{"formula": "hydroxylated (001) surface of monoclinic ZrO2, with bridging OH at 7.5 nm⁻²", "case": "etch step *Zr + *OH + HCl(g) + H2O(g) → *Zr-Cl + H2O(g) + H2O(g) (HCl turning OH into H2O, with H2O as the proton's relay), supercell cross-section 1.07 nm²", "xc": "RPBE//r2SCAN+rVV10", "remark": "not checked against measurements; a better way to the gas may need less", "energy required to desorb both gaseous products [eV]": 0.65}